First-principles data

Crystal	Space group	Functional	Remark	E_f [eV per atom]
Pb3SSeTe	No. 156	DFT-LDA	doubtful: it includes the strain energy of another functional's geometry	-0.48
SnSi3CGe3	No. 156	r²SCAN	-	0.21
BaCuZnGa2	No. 119	r²SCAN+SOC	-	-0.31
Cu3SbTe3S	No. 160	HSE	-	-0.16